the transfer of one hydrogen atom from HCOOH* to the surface, leaving COOH*, on Ir(211) initially covered with 1.6 Cp rings/nm² (lateral cell area: 1.82 nm²) was studied in harmonic transition-state theory on rev-vdW-DF2 (remark: this method missed its lab check on clean surfaces' barriers; any barrier to entering the layer is left out), where its common logarithm of the reaction probability per surface collision from the gas phase at 300 °C, layer blocking not included equals 0.0.
Within harmonic transition-state theory on RPBE//rev-vdW-DF2, the reaction Rh(C2H4)2(acac)* → Rh(C2H4)(acac)* + C2H4* on Rh(111) precovered with 7.6 CO per nm² (1.57 nm² cell, acac: acetylacetonate) (remark: the barrier may be far too high, as the path may not begin at the reactant's lowest pose; a lower path may have been missed; any barrier to entering the layer is left out; no saddle was found on the path; may be too fast, as any rise to the separated fragments isn't counted) is found to have a common logarithm of the reaction probability per surface collision from the gas phase at 300 °C, layer blocking not included of -30.8.
SiH3Cl* → SiH2Cl* + H* over Si-terminated TaSi2(10-12) in the presence of 7.9 CH3O per nm² (lateral cell area: 1.53 nm²) was studied in harmonic transition-state theory on r2SCAN+rVV10//rev-vdW-DF2 (remark: the same calculation in rev-vdW-DF2 missed its lab check on clean surfaces' barriers; the layer has a lower arrangement that the search missed; the saddle has no imaginary mode on a rigid slab; the surface itself rearranges; the search may have missed a lower arrangement of the layer; may include a further rebuilding of the surface; any barrier to entering the layer is left out; the saddle is mainly another motion than the bond's breaking), where its common logarithm of the reaction probability per surface collision from the gas phase at 300 °C, layer blocking not included equals -1.1.
the reaction SiCl4* → SiCl3* + Cl* on Si-terminated C54-TiSi2(111) precovered with 13.2 F per nm² (1.36 nm² cell) was studied in harmonic transition-state theory on rev-vdW-DF2 (remark: this method missed its lab check on clean surfaces' barriers; the layer has a lower arrangement that the search missed; the barrier may be too high, as the path starts above the reactants' lowest state; the surface itself rearranges; counts from the reactant's rearranged layer; the top may be too high, as its layer is in a higher form than the reactant's; the search may have missed a lower arrangement of the layer; may include a further rebuilding of the surface; the layer is metastable; may be too fast, as any rise to the separated fragments isn't counted), where its common logarithm of the reaction probability per surface collision from the gas phase at 300 °C, layer blocking not included equals -25.7.
Within harmonic transition-state theory on rev-vdW-DF2, the reaction H2O* → OH* + H* on Si-terminated tetragonal WSi2(112) precovered with 14.5 O per nm² (1.24 nm² cell) (remark: this method missed its lab check on clean surfaces' barriers; the layer has a lower arrangement that the search missed; the surface itself rearranges; the layer rearranges into a higher form than its reference, and a lower one may exist; may include a further rebuilding of the surface; any barrier to entering the layer is left out; only an estimate, as no saddle converged) is found to have a common logarithm of the reaction probability per surface collision from the gas phase at 300 °C, layer blocking not included of -3.9.
Within harmonic transition-state theory on rev-vdW-DF2, RhCl(CO)2* → RhCl(CO)* + CO* on the Al/Rh-terminated RhAl(110) surface with 15.8 preadsorbed Al atoms/nm² (lateral cell area: 1.01 nm²) (remark: this method missed its lab check on clean surfaces' barriers; the barrier may be far too high, as the path may not begin at the reactant's lowest pose; the saddle has no imaginary mode on a rigid slab; the surface itself rearranges; may be too fast, as any rise to the separated fragments isn't counted) is found to have a log₁₀ of the surface reaction probability per collision from the gas phase at 300 °C of 0.0.
the bond-breaking step NH3* → NH2* + hydrogen adatom on molybdenum (321) with a preadsorbed C6H6 density of 1.2 nm⁻² (lateral cell area: 1.67 nm²) was studied in harmonic transition-state theory on optB88-vdW//rev-vdW-DF2 (remark: the same calculation in rev-vdW-DF2 missed its lab check on clean surfaces' barriers; any barrier to entering the layer is left out), where its common logarithm of the reaction probability per surface collision from the gas phase at 300 °C, layer blocking not included equals 0.0.
Within harmonic transition-state theory on RPBE//rev-vdW-DF2, the reaction SiH3N(CH3)2* → SiH2N(CH3)2* + H* on Si-terminated NiSi2(111) precovered with 1.7 PF3 per nm² (1.15 nm² cell) (remark: the barrier may be too high, as the path starts above the reactants' lowest state; the saddle has no imaginary mode on a rigid slab; any barrier to entering the layer is left out; may be too fast, as any rise to the separated fragments isn't counted) is found to have a common logarithm of the reaction probability per surface collision from the gas phase at 300 °C, layer blocking not included of -10.2.
(CH3)2NNH2* → N(CH3)2* + NH2* on NH-precovered Ru(0001) (9.8 NH/nm²) (lateral cell area: 1.02 nm²) was studied in harmonic transition-state theory on optB88-vdW//rev-vdW-DF2 (remark: the same calculation in rev-vdW-DF2 missed its lab check on clean surfaces' barriers; the layer rearranges into a higher form than its reference, and a lower one may exist; any barrier to entering the layer is left out; may be too fast, as any rise to the separated fragments isn't counted), where its common logarithm of the reaction probability per surface collision from the gas phase at 300 °C, layer blocking not included equals -5.0.
Within harmonic transition-state theory on rev-vdW-DF2, IrCl3(ads) → IrCl2(ads) + Cl(ads) on Si-terminated IrSi(011), axes b < a < c, at an Ir precoverage of 19.1 nm⁻² (lateral cell area: 1.57 nm²) (remark: this method missed its lab check on clean surfaces' barriers; the surface itself rearranges; may be too fast, as any rise to the separated fragments isn't counted) is found to have a log₁₀ of the surface reaction probability per collision from the gas phase at 300 °C of 0.0.
the reaction Al(CH3)3* → Al(CH3)2* + CH3* on Al-terminated γ-TiAl(110) precovered with 8.8 CH3 per nm² (lateral cell area: 1.37 nm²) was studied in harmonic transition-state theory on optB88-vdW//rev-vdW-DF2 (remark: the same calculation in rev-vdW-DF2 missed its lab check on clean surfaces' barriers; the layer has a lower arrangement that the search missed; the saddle has no imaginary mode on a rigid slab; the surface itself rearranges; the layer rearranges into a higher form than its reference, and a lower one may exist; the search may have missed a lower arrangement of the layer; may include a further rebuilding of the surface; the layer is metastable; may be too fast, as any rise to the separated fragments isn't counted), where its common logarithm of the reaction probability per surface collision from the gas phase at 300 °C, layer blocking not included equals -25.0.
the elementary step SiH3CH3* → CH3* + SiH3* over the Si termination of CoSi2(111) in the presence of preadsorbed cobalt (5.4 atoms/nm²) (lateral cell area: 1.12 nm²) was studied in harmonic transition-state theory on r2SCAN+rVV10//rev-vdW-DF2 (remark: the same calculation in rev-vdW-DF2 missed its lab check on clean surfaces' barriers; may include the slab's own magnetism; only an estimate, as no saddle converged), where its log₁₀ of the surface reaction probability per collision from the gas phase at 300 °C equals 0.0.
Within harmonic transition-state theory on RPBE//rev-vdW-DF2, the reaction Al(N(CH3)2)2(Cp)* → Al(N(CH3)2)(Cp)* + N(CH3)2* on Al-terminated NiAl(100) is found to have a log₁₀ of the surface reaction probability per collision from the gas phase at 300 °C of 0.0.
the elementary step Al(CH3)2Cl* → Al(CH3)2* + Cl* on the Al termination of Al3Ta(110) at 8.6 nm⁻² C precoverage (lateral cell area: 1.4 nm²) was studied in harmonic transition-state theory on r2SCAN+rVV10//rev-vdW-DF2 (remark: the same calculation in rev-vdW-DF2 missed its lab check on clean surfaces' barriers; the layer has a lower arrangement that the search missed; the surface itself rearranges; may include a further rebuilding of the surface; further bonds break past the saddle), where its common logarithm of the reaction probability per surface collision from the gas phase at 300 °C, layer blocking not included equals 0.0.
Within harmonic transition-state theory on RPBE//rev-vdW-DF2, the reaction Pt(CH3)2(CO)2* → Pt(CH3)(CO)2* + CH3* on Si-terminated PtSi(011) (axes b < a < c) precovered with 17.7 Pt per nm² (1.58 nm² cell) (remark: may be too fast, as any rise to the separated fragments isn't counted) is found to have a log₁₀ of the surface reaction probability per collision from the gas phase at 300 °C of -3.9.
Within harmonic transition-state theory on rev-vdW-DF2, the reaction Co(iPr-dad)2* → Co(CH3CH(CH3)NCHCNCH(CH3)CH3)(iPr-dad)* + H* on Co/Si-terminated CoSi(100) precovered with 2.6 CH3 per nm² (1.56 nm² cell, iPr-dad: 1,4-diisopropyl-1,4-diazabutadiene) (remark: this method missed its lab check on clean surfaces' barriers; any barrier to entering the layer is left out; may be too fast, as any rise to the separated fragments isn't counted) is found to have a common logarithm of the reaction probability per surface collision from the gas phase at 300 °C, layer blocking not included of 0.0.